DFT results

PBEsol ΔSCF on r2SCAN+rVV10 geometries gives a surface Mo atom (bonded to 10 Mo, and to 2 C of the adsorbate; 0.2 Å above the adsorbate-free surface's top heavy atom; one of 2 alike) beside intact adsorbed Cr(CO)6 on adsorbate-free Mo (110) facet (adsorbed at an areal density of 0.89/nm²) (remark: its lab check passed, but had no case like this) a Mo 3d5/2 BE (vs. EF, one-point calibration to experiment) of 227.88 eV and a Mo 3d5/2 binding energy shift relative to the substrate peak of -0.02 eV.